Calculated properties

Task: estimate the r²SCAN+rVV10 result for the (001) surface of MgV2O6 (C2/c) (8.1 Å thick film).
Answer: electron affinity 5.47 eV

Task: estimate the HISS result for a neutral tellurium antisite on the gallium site (Te_Ga) (next to 1 In, 1 Se and 2 Te) in a sheet of In6Ga2TeSe7 (32-atom supercell).
Answer: electron affinity 4.72 eV

Task: estimate the DFT-HSE06 result for the (010) surface of InGa4As4Sb (Cm) (8.2 Å film).
Answer: electron affinity 3.69 eV

Task: estimate the DFT-r2SCAN result for the (11-20) surface of MgCdS2 (R3m) (8.1 Å thick film).
Answer: electron affinity 3.64 eV